Simulation summary

formula & symmetry & case & method & remark & ²⁷Al C_Q [MHz] & Voronoi spin population of the atom [electrons] \\
\hline
wurtzite AlN & P63mc & W on Al's site, charge 0, spin 3/2, about Cs symmetry, nucleus: Al with 4 N at 1.86 to 1.90 Å, 3.31 Å from the atom with the most spin, mean of 2 alike & PBEsol on HSE06 geometries & the ground state is unsure & 2.20 & 0.017 \\